According to r²SCAN+rVV10, the band of the Si-O stretch of OH bonded to Si (one mode per cell) at the reacting site after the step O-H* + HfCl4 → O-HfCl3* + HCl on (101) surface of low cristobalite (SiO2) carrying 2.4 Me3SiO and 2.4 OH groups per nm² (simulation cell of 1.6 nm²) (remark: not checked against measurements; one of several forms of this termination; the product may have lower forms) has a per-cell infrared absorption intensity for light polarized normal to the surface of 10 km/mol.